| Compound | Space group | Case | Functional | Remark | Result |
|---|---|---|---|---|---|
| InP | - | substitutional bismuth impurity at the indium site (BiIn), neutral | PBEsol (partly with r2SCAN force constants) + T-matrix and Boltzmann transport | the same calculation in r2SCAN missed its lab check; from a small supercell, whose images affect the defect strongly | number density of defects degrading the 300 K lattice thermal conductivity by 10% 8.4e+17 cm^-3; number density of defects degrading the 300 K lattice thermal conductivity by 50% 2.5e+19 cm^-3 |
| AlAs | - | iron at an interstitial site (Fe_i), neutral, 2 unpaired electrons | r2SCAN + T-matrix and Boltzmann transport | this method missed its lab check; leaves out scattering by the defect's spin or reorientation | number density of defects degrading the 300 K lattice thermal conductivity by 10% 7.6e+18 cm^-3; number density of defects degrading the 300 K lattice thermal conductivity by 50% 1e+20 cm^-3 |
| zinc-blende GaP | F-43m | Ge on Ga's site, charge +1, no free-carrier scattering | PBEsol (partly with r2SCAN force constants) + T-matrix and Boltzmann transport | the same calculation in r2SCAN missed its lab check on dopants that give free carriers; the defect's scattering is probably a little low | number density of defects degrading the 300 K lattice thermal conductivity by 10% 1.2e+20 cm^-3 |
| 3C-SiC | F-43m | substitutional lanthanum impurity at the carbon site (LaC), charge +3, La relaxed off the site, no free-carrier scattering | HSE06 (partly with r2SCAN force constants) + T-matrix and Boltzmann transport | the same calculation in r2SCAN missed its lab check on dopants that give free carriers; the defect's scattering is probably a little low; may not be converged in the phonon mesh; from a small supercell, whose images affect the defect strongly | number density of defects degrading the 300 K lattice thermal conductivity by 10% 1.3e+18 cm^-3; number density of defects degrading the 300 K lattice thermal conductivity by 50% 2e+19 cm^-3 |
| InN | - | substitutional zinc impurity at the indium site (ZnIn), charge -1, no free-carrier scattering, averaged over directions | PBEsol (partly with r2SCAN force constants) + T-matrix and Boltzmann transport | the same calculation in r2SCAN missed its lab check on dopants that give free carriers; the defect's scattering is probably a little low; the host's gap nearly or wholly closes in this functional | number density of defects degrading the 300 K lattice thermal conductivity by 10% 2.7e+19 cm^-3; number density of defects degrading the 300 K lattice thermal conductivity by 50% 4.1e+20 cm^-3 |
| AlN | - | substitutional carbon impurity at the aluminum site (CAl), charge -1, C relaxed off the site, no free-carrier scattering, averaged over directions | PBEsol (partly with r2SCAN force constants) + T-matrix and Boltzmann transport | the same calculation in r2SCAN missed its lab check on dopants that give free carriers; the defect's scattering is probably a little low | number density of defects degrading the 300 K lattice thermal conductivity by 10% 7.8e+18 cm^-3; number density of defects degrading the 300 K lattice thermal conductivity by 50% 1.1e+20 cm^-3 |
| zinc-blende GeSi | F-43m | interstitial Mg, ordered model, charge +2, no free-carrier scattering | PBEsol (partly with r2SCAN force constants) + T-matrix and Boltzmann transport | the same calculation in r2SCAN missed its lab check on dopants that give free carriers; the real, disordered material conducts heat much less well | number density of defects degrading the 300 K lattice thermal conductivity by 10% 1.8e+19 cm^-3; number density of defects degrading the 300 K lattice thermal conductivity by 50% 3e+20 cm^-3 |
| Ge | - | silicon at an interstitial site (Si_i), charge +2, no free-carrier scattering | HSE06 (partly with r2SCAN force constants) + T-matrix and Boltzmann transport | the same calculation in r2SCAN missed its lab check on dopants that give free carriers; from a small supercell, whose images affect the defect strongly | number density of defects degrading the 300 K lattice thermal conductivity by 10% 1.6e+19 cm^-3; number density of defects degrading the 300 K lattice thermal conductivity by 50% 4.4e+20 cm^-3 |